LC-ωPBE-D3(BJ)/SMD//B3LYP-D4 run on Si–H bond breaking by F⁻ attack on Si(GeH3)(SiH3)(OH)-H in water (cluster model for SiGe), 3 further explicit waters, etchant at 1 mol/L, associative path (remark: this method missed its lab check; the change with temperature is unreliable) finished: log10(k_Eyring/s⁻¹) per bond at 80 °C with 1 mol/L etchant = -2.8
PBE0-D3(BJ)/SMD//B3LYP-D4 run on GeH(GeH3)2–H + HF reaction in water (Ge–H cleavage, germanium cluster model), 3 further explicit waters, etchant at 1 mol/L, direct path with no adduct (remark: this method missed its lab check; the change with temperature is unreliable; ωB97M-V's barriers for Ge and SiGe are far above those from measured etch rates) finished: log10(k_Eyring/s⁻¹) per bond at 80 °C with 1 mol/L etchant = -9.4